compound; space group; system; method; remark; result
diamond cubic Si; Fd-3m; Co on Si's site, neutral, 1 unpaired electron, 1e20 defects/cm³; r²SCAN + T-matrix and Boltzmann transport; "this method missed its lab check; leaves out scattering by the defect's spin or reorientation; rough, as its electronic state depends on the k-points"; "mean phonon-defect scattering rate from the mass change alone (1 THz) 0.034 ns⁻¹; mean phonon-defect scattering rate from the mass change alone (1.5 THz) 0.20 ns⁻¹; mean phonon-defect scattering rate from the mass change alone (2 THz) 0.78 ns⁻¹; mean phonon-defect scattering rate from the mass change alone (3 THz) 11 ns⁻¹; mean phonon-defect scattering rate from the mass change alone (4 THz) 51 ns⁻¹; mean phonon-defect scattering rate from the mass change alone (6 THz) 27 ns⁻¹"
In3AlAs4; No. 215; Ta_In, an ordered alloy; HSE06 hybrid DFT; -; "zero phonon line (electron capture at charge +2) 0.72 eV; relaxation energy (electron capture at charge +2) 0.10 eV; mean phonon energy (electron capture at charge +2) 30 meV; lower bound on the Huang Rhys factor (electron capture at charge +2) 3.4; classical barrier to nonradiative capture (electron capture at charge +2) 0.96 eV; emission peak if radiative (electron capture at charge +2) 0.62 eV"